{"formula": "tetragonal Al2 Cu1 Pd1", "sg": "#123", "xc": "PBEsol", "⟨ρλ⟩ (orientational average) [10⁻¹⁶ Ω m²]": 10.79, "(ρλ)_ab [10⁻¹⁶ Ω m²]": 10.71, "c-axis resistivity scaling figure of merit (ρ0λ) [10⁻¹⁶ Ω m²]": 10.96, "Poisson's ratio (Voigt–Reuss–Hill average)": 0.347, "polycrystalline longitudinal sound velocity [km s⁻¹]": 5.695, "aggregate shear-wave velocity VS [km s⁻¹]": 2.759}
{"formula": "tetragonal Au1 In1 Sn2", "sg": "#99", "xc": "PBEsol", "⟨ρλ⟩ (orientational average) [10⁻¹⁶ Ω m²]": 8.479, "(ρλ)_ab [10⁻¹⁶ Ω m²]": 7.727, "c-axis resistivity scaling figure of merit (ρ0λ) [10⁻¹⁶ Ω m²]": 10.53, "Poisson's ratio (Voigt–Reuss–Hill average)": 0.464, "polycrystalline longitudinal sound velocity [km s⁻¹]": 2.674}
{"formula": "RuNiGe", "sg": "P4/nmm", "xc": "r²SCAN", "⟨ρλ⟩ (orientational average) [10⁻¹⁶ Ω m²]": 18.09, "(ρλ)_ab [10⁻¹⁶ Ω m²]": 17.23, "c-axis resistivity scaling figure of merit (ρ0λ) [10⁻¹⁶ Ω m²]": 20.08}
{"formula": "rhombohedral Pd1 Si2 Zr1", "sg": "#166", "xc": "PBEsol", "⟨ρλ⟩ (orientational average) [10⁻¹⁶ Ω m²]": 21.74, "(ρλ)_ab [10⁻¹⁶ Ω m²]": 23.19, "c-axis resistivity scaling figure of merit (ρ0λ) [10⁻¹⁶ Ω m²]": 19.32, "Poisson's ratio (Voigt–Reuss–Hill average)": 0.334, "polycrystalline longitudinal sound velocity [km s⁻¹]": 5.881, "aggregate shear-wave velocity VS [km s⁻¹]": 2.934}
{"formula": "tetragonal Al2 Pt1 Ru1", "sg": "#123", "xc": "PBEsol", "⟨ρλ⟩ (orientational average) [10⁻¹⁶ Ω m²]": 19.81, "(ρλ)_ab [10⁻¹⁶ Ω m²]": 20.91, "c-axis resistivity scaling figure of merit (ρ0λ) [10⁻¹⁶ Ω m²]": 17.91, "Poisson's ratio (Voigt–Reuss–Hill average)": 0.279, "polycrystalline longitudinal sound velocity [km s⁻¹]": 5.856, "aggregate shear-wave velocity VS [km s⁻¹]": 3.241}
{"formula": "WRuNi2", "sg": "I4/mmm", "xc": "PBEsol", "⟨ρλ⟩ (orientational average) [10⁻¹⁶ Ω m²]": 9.326, "(ρλ)_ab [10⁻¹⁶ Ω m²]": 9.682, "c-axis resistivity scaling figure of merit (ρ0λ) [10⁻¹⁶ Ω m²]": 8.688, "relative total energy (I-4m2 phase taken as zero) [meV/atom]": 26.20, "Poisson's ratio (Voigt–Reuss–Hill average)": 0.313, "polycrystalline longitudinal sound velocity [km s⁻¹]": 5.824}
{"formula": "BaPd2Au", "sg": "R-3m", "xc": "PBEsol", "⟨ρλ⟩ (orientational average) [10⁻¹⁶ Ω m²]": 15.99, "(ρλ)_ab [10⁻¹⁶ Ω m²]": 11.73, "c-axis resistivity scaling figure of merit (ρ0λ) [10⁻¹⁶ Ω m²]": 58.05, "Poisson's ratio (Voigt–Reuss–Hill average)": 0.323}
{"formula": "trigonal Mo1 P2 V1", "sg": "#164", "xc": "PBEsol", "⟨ρλ⟩ (orientational average) [10⁻¹⁶ Ω m²]": 13.55, "(ρλ)_ab [10⁻¹⁶ Ω m²]": 16.80, "c-axis resistivity scaling figure of merit (ρ0λ) [10⁻¹⁶ Ω m²]": 9.775, "Poisson's ratio (Voigt–Reuss–Hill average)": 0.211, "polycrystalline longitudinal sound velocity [km s⁻¹]": 8.061, "aggregate shear-wave velocity VS [km s⁻¹]": 4.876}